Bis(ethylbenzene)molybdenum adsorbed on a full inhibitor layer of 3-hexyne (bound by hexyne → C6H9* + ½ H2; 3.3 per nm²) on clean Mo(110) (A = 1.54 nm², P = 10 Pa) was studied in transition-state theory on r2SCAN+rVV10 (remark: not checked against measurements; a structure isn't fully relaxed; with estimated vibrations), where its log10(equilibrium coverage) of the molecularly adsorbed species at 250 °C, as a fraction of sites and with reactions neglected equals -7.3.

Within r²SCAN, cleavage on the (-111) plane of Ga2O3 in C2/m (β-gallia-type structure, axes b < c < a, β = 104°, cut between atomic planes 0.30 Å apart, with O outermost on both sides) (remark: not checked against measurements) is found to have a Griffith work of fracture after relaxation in a 1×1 in-plane cell (both fracture surfaces together) of 3.08 J m-2, an unrelaxed work of separation (both surfaces combined) of 4.30 J m-2, a maximum traction under rigid separation of 33.9 GPa, an opening δ at σ_max of 0.45 Å and a rigid separation energy per cut bond of 1.76 eV.

The reaction SiMe3(NHSiMe3) → hmds* + H* (by N-H scission; SiMe3(NHSiMe3) = hexamethyldisilazane) on clean Cu(111) (0.88 nm² supercell) was studied in optB88-vdW//r2SCAN+rVV10 (remark: r2SCAN+rVV10 missed its lab check on barriers; crowded by its periodic images), where its activation energy from the adsorbed state equals 1.94 eV and its saddle-point energy relative to the isolated reactants equals 1.08 eV.

Within HSE, a defect pair of substitutional Au and substitutional B in c-elemental silicon (charge 0, spin 1, about C1 symmetry, nucleus: Si with 3 Si at 2.34 to 2.37 Å and 1 Au at 2.49 Å, 4.07 Å from the atom with the most spin) (remark: the ground state is unsure; the isotropic part lacks core polarization) is found to have an isotropic HFCC of ²⁹Si of -65.2 MHz and a ²⁹Si dipolar hyperfine coupling T (A∥ = a_iso + 2T) of -14.7 MHz.

Within r2SCAN + T-matrix and Boltzmann transport, P on the O site in rhombohedral IGZO in R3m (ordered cell, site: O (nearest neighbors 3 Ga, 1 Zn), charge state: -1, defect conc.: 1e20 cm^-3, carrier scattering excluded) (remark: this method missed its lab check on dopants that give free carriers; the defect's scattering is probably a little low; the real, disordered material conducts heat much less well) is found to have an average defect scattering rate of 0.5 THz phonons from the force-constant difference alone of 0.092 ns⁻¹, an average defect scattering rate of 1 THz phonons from the force-constant difference alone of 2.2 ns⁻¹, an average defect scattering rate of 1.5 THz phonons from the force-constant difference alone of 27 ns⁻¹, an average defect scattering rate of 2 THz phonons from the force-constant difference alone of 190 ns⁻¹, an average defect scattering rate of 3 THz phonons from the force-constant difference alone of 84 ns⁻¹ and an average defect scattering rate of 4 THz phonons from the force-constant difference alone of 78 ns⁻¹.

GaN:Te (P63mc, [Te] = 1.2×10²¹ cm⁻³, 2.78% of N sites) (periodically repeated neutral dopants, lattice constants fixed at the undoped r2SCAN values, no SOC) was studied in LAK on r2SCAN geometries (remark: not checked against measurements), where its height of the Fermi level above the conduction band bottom in the undoped crystal with the same free-electron density and a uniform neutralising background equals 1.304 eV.

Within r²SCAN, Si substituting for Al at the coincidence interface of RuAl(110) with Ta-terminated WC-type TaN(0001) (one solute atom per 1.51 nm², matched at 6:10 surface cells, rotated by 24.7°, TaN strained by 1.6% and -0.5%) (remark: this method missed its lab check; an idealized interface, with no sites tried inside the TaN; the host has moments that may be an artifact; may not be fully relaxed; the conductor would break within itself first) is found to have a Rice-Wang change in work of separation per solute atom, solute on the RuAl fracture surface (negative if embrittling) of 0.10 eV and a solute-induced change in the work of separation per unit area, with the solute left on the RuAl fracture surface of 0.01 J m-2.

the reaction RhCp(CO)* → Rh(CO)* + (Cp)* on Al/Rh-terminated RhAl(110) was studied in r2SCAN+rVV10//rev-vdW-DF2 (remark: this method puts whole depositions too far uphill), where its reaction energy with each species adsorbed separately equals 0.68 eV.

Within r2SCAN on r2SCAN+rVV10 geometries, a C atom (in C4H10AlO4; bonded to 3 H and C; one of 2 alike) of the adsorbed product of the step O-AlMe(OiPr)* + O3 → O-Al(OiPr)(CH2-OOOH)* (earlier: AlMe2(OiPr) monomer binds at O-H and loses Me as CH4) on hydroxylated α-cristobalite SiO₂(101) (single silanols, 4.9 OH/nm²) (areal coverage of 0.61 per square nanometer) (remark: the product may have lower forms) is found to have a ground-state Bader charge of C of 0.04 e, a Bader charge of C with the core hole (hole charge included) of -1.09 e, a core-hole-induced increase in the adsorbate's Bader electron count (overestimates CT) of 0.05 and a max–min spread in initial-state C 1s chemical shifts among like atoms of 0.07 eV.

Within HSE, the P vacancy in zinc-blende gallium(III) phosphide in F-43m (charge 0, spin 1/2, about Cs symmetry, nucleus: P with 4 Ga at 2.35 to 2.38 Å, 4.57 Å from the atom with the most spin, mean of 2 alike) (remark: this charge is never the stable one) is found to have a spin-up minus spin-down electron count in the atom's Voronoi cell of 0.038 electrons, an integrated s spin density inside the atomic PAW sphere of 0.005 electrons, a l = 1 component of the spin population in the atom's PAW sphere of 0.018 electrons and a d contribution to the site's PAW-sphere spin magnetisation of 0.001 electrons.

a Si dangling bond (backed by three N) near the interface of Si3N4 on the polar faces of GaN (5.1 Å into the amorphous Si3N4 from interface 2, the N face, (000-1), of GaN against Si3N4, total charge 0, reaction: Si• + H2 → Si-H + H) was studied in r2SCAN + transition-state theory with a kT/h prefactor (remark: one path at one site in one model; not checked against measurements), where its log10(k_f/s⁻¹) with zero-point energy correction at 125 °C equals 9.6 and its log10(k_f/s⁻¹) with zero-point energy correction at 400 °C equals 11.2.

Within r2SCAN+rVV10, one triplet O2 molecule in hydrogenated amorphous silicon, with 10% H (modelled as H12Si108) (at one cell's lowest site, centred 2.51 Å from the nearest atom of the undisturbed glass, closest contact O to H 2.53 Å) (remark: not checked against measurements; a learned potential made the glass; the search can miss sites where the gas takes an electron or reacts; for the intact gas, which may also react with the glass; another electronic state may be lower) is found to have a binding energy of the dissolved species in the host (free gas as zero, negative if bound) of -0.25 eV and a zero-point energy correction to the solution energy of 0.02 eV.

Within rev-vdW-DF2, loss of one H atom from adsorbed Si₂H₆ to the surface, forming SiH₃SiH₂* and H*, on Si-terminated MoSi₂(112) in the tetragonal phase is found to have a Si-H separation at the saddle point for the dissociating bond of 1.65 Å, a magnitude of the TS imaginary frequency with the slab atoms held fixed of 253 cm-1, a total net Bader charge of the adsorbed species in the TS geometry of -0.12 e and a zero-point energy correction to the forward activation energy of -0.08 eV.

Within PW6B95-D3(BJ)//ωB97X-D3(BJ), the gas-phase reaction Si(CH3)3(N(CH3)2) + Si(NH2)(OSiH3)3 → Si(CH3)3(NHSi(OSiH3)3) + HN(CH3)2 (second reactant: a molecular model of an amino group on oxide; surface modeled: silicon oxynitride) (remark: not checked against measurements) is found to have a Δ_rH(298 K) of -24.6 kJ mol⁻¹.

the aluminum vacancy defect on the (210)-oriented surface of CsCl-type NiAl terminated by Al atoms (most stable bulk-truncated termination) was studied in RPBE (remark: not checked against measurements), where its effective formation energy with chemical potentials set by the stoichiometric bulk crystal at 300 °C equals 0.31 eV.

An O atom (bonded to 1 In and 2 Ga; 3.51 Å from the defect) at interstitial H (charge +1; as a hydroxyl; nearest metals Ga at 2.5 Å, In at 2.6 Å, Zn at 2.7 Å, Ga at 2.9 Å and Ga at 3.3 Å) in amorphous 1:3:2 indium-gallium-zinc oxide was studied in HSE06 on r2SCAN geometries (remark: such values missed their lab check; a learned potential made the glass), where its nuclear quadrupole coupling constant C_Q of ¹⁷O equals 5.79 MHz.

A surface Ti atom (bonded to 5 N, and to O of the adsorbate; 0.1 Å below the adsorbate-free surface's top heavy atom; one of 4 alike) beside intact adsorbed W(CO)6 on TiN(100) (clean surface) (areal coverage of 0.86 per square nanometer) was studied in r2SCAN+rVV10, where its shortest Ti–N bond length equals 2.04 Å, its longest Ti–N bond length equals 2.12 Å and its length of the Ti-O bond to the adsorbed species equals 2.46 Å.

Within B2GP-PLYP-D3(BJ)//ωB97X-D3(BJ), the gas-phase EI fragmentation pathway SFCl + e⁻ → SCl + F⁺ + 2e⁻ (remark: not checked against measurements) is found to have a thermochemical threshold at 0 K of 20.78 eV.

Within r2SCAN + SOC, orthorhombic Sc₂Os₅B₄ in Pbam (r²SCAN geometry, c < a < b setting) is found to have a ballistic-limit conductance per cross-sectional area, current crossing the (111) plane of 0.143 ×10¹⁵ S/m².

Within optB88-vdW//rev-vdW-DF2, scission of surface-bound CH₂CO into surface-bound CH₂ and CO on Ru(10-15) (remark: not checked against measurements) is found to have a reaction energy with each species adsorbed separately of -0.43 eV.

Within DD-PBE0, hydrogen interstitial (H_i) in a-In-Ga-Zn-O with In:Ga:Zn = 5:1:6 (162-atom cell, configuration 1, Fermi energy at the conduction band edge, ½H₂ reference) (remark: a learned potential made the glass; the activation energy is too high, to judge by measurements) is found to have an E_f + E_m (lowest formation energy, long-range migration barrier), q = +1 of 0.23 eV.

Within RPBE, vacant O site near the boundary between non-crystalline HfO₂ and non-crystalline SiO₂ (5.5 Å into the amorphous HfO2 from interface 1, total charge 0, reaction: the O vacancy + H2 → 2 H on its cations) (remark: one path at one site in one model; not checked against measurements) is found to have an E_a,fwd of 0.06 eV, a reverse barrier of 2.09 eV and a reaction energy of -2.03 eV.

Within RPBE//rev-vdW-DF2, the cleavage of adsorbed SiClF₂ into adsorbed SiF₂ and one Cl adatom on the Si-terminated (021) face of TiSi₂ in the C49 structure (lattice constants ordered a < c < b) (remark: no saddle was found on the path) is found to have a barrier along the proposed path, relative to the adsorbed reactant of 0.41 eV.

Within r2SCAN+rVV10, MoO2Br2 adsorbed on amorphous HfO2 with 6.7 OH per nm² (1.19 nm² cell) (remark: one patch of a glass that a learned potential made) is found to have a shortest oxygen–hafnium distance, from the molecule to the surface of 2.26 Å, a shortest molybdenum–oxygen distance, from the molecule to the surface of 2.12 Å, a Δd_max(Mo–Br)/d_0 upon adsorption of 10 % and a q_Bader of the adsorbed molecule of -0.20 e.

The reaction Cu* + 2 Cl* + 2 Hacac(g) → Cu vacancy + Cu(acac)2(g) + 2 HCl(g) at a top Cu atom (originally bonded to 4 Cl) on CuCl2(001) (1.67 nm² cell) was studied in r2SCAN+rVV10 (remark: this method missed its lab check on which materials etch; a lower magnetic state may exist), where its overall energy of reaction per atom etched equals 3.10 eV.

Within harmonic transition-state theory on optB88-vdW//rev-vdW-DF2, the reaction Rh(EtCp)(cod)* + O* → Rh(cyclo[CH2CH2CHCHCH2CHCHCH])(EtCp)* + OH* on Rh(211) (cod: 1,5-cyclooctadiene) (remark: the same calculation in rev-vdW-DF2 missed its lab check on barriers) is found to have a log10 of the forward rate constant in s⁻¹ at 200 °C, per site at unit coverages of -1.3, a log10 of the forward rate constant in s⁻¹ at 300 °C, per site at unit coverages of 1.3, a log10 of the forward rate constant in s⁻¹ at 400 °C, per site at unit coverages of 3.2 and a log10 of the reverse rate coefficient in s⁻¹ per surface site at 300 °C, for unit coverages of the reacting species of -9.0.

Within rev-vdW-DF2, Au on Zn(0001) in pseudomorphic registry (remark: the same calculation in r2SCAN+rVV10 missed its lab check on wetting) is found to have an energy per atom to add ML 1, referenced to strain-free bulk metal (negative if wetting) of 0.24 eV, a difference in surface energy between the 1 ML-covered and clean substrate, film atoms referenced to the bulk metal of 0.64 J m-2, an adsorption energy per atom of the first monolayer, free-atom reference (positive = exothermic) of 3.13 eV and an energy per atom for the first ML to go subsurface, under the outermost substrate layer of -0.03 eV.

Within r2SCAN+rVV10 with HSE06 band edges, vanadium (V, which isn't a vacancy) on Cd's site in zinc-blende CdTe in F-43m (in the growth that favours it most, with chemical potentials relative to the elements of -0.25 eV for V and 0 eV for Cd) (remark: not checked against measurements) is found to have a formation energy (charge +1, Fermi level at VBM) of 0.24 eV, a formation energy (charge 0, Fermi level at VBM) of 1.12 eV, a formation energy (charge -1, Fermi level at VBM) of 3.28 eV and a formation energy (E_F = E_g/2) of 1.02 eV.

gaseous IrF3(OH) (name: trifluoro(hydroxo)iridium) was studied in PBE0-D3(BJ)//ωB97X-D3(BJ) (remark: not checked against measurements; includes a large, rough spin-orbit shift), where its vertical ionization energy equals 11.39 eV.

Within r²SCAN, wurtzite AlN alloyed with Lu at 33.3% of the cation sites ((0001) thin film under +1% biaxial strain, one quasirandom Al₃₂Lu₁₆N₄₈ supercell, monodomain state) (remark: not checked against measurements) is found to have a 33 component of the piezoelectric stress tensor e of 2.36 C/m2, a 31 component of the piezoelectric stress tensor e of -0.69 C/m2, a 15 component of the piezoelectric stress tensor e of -0.22 C/m2 and an e31,f piezoelectric coefficient of a substrate-clamped film of -2.05 C/m2.

Within ωB97X-D3(BJ), gaseous PFCl (name: chlorofluorophosphorus) is found to have a zero-point energy of 0.105 eV.

Within r2SCAN + T-matrix and Boltzmann transport, substitutional Ru in diamond (carbon) (charge q = 0, n_def = 1×10²⁰ cm⁻³) (remark: this method missed its lab check) is found to have a mode-averaged phonon-defect scattering rate at ν = 4 THz of 6.2 ns⁻¹, a mode-averaged phonon-defect scattering rate at ν = 6 THz of 570 ns⁻¹, a mode-averaged phonon-defect scattering rate at ν = 8 THz of 160 ns⁻¹, a mode-averaged phonon-defect scattering rate at ν = 12 THz of 51 ns⁻¹, a mode-averaged phonon-defect scattering rate at ν = 16 THz of 93 ns⁻¹ and a mode-averaged phonon-defect scattering rate at ν = 24 THz of 110 ns⁻¹.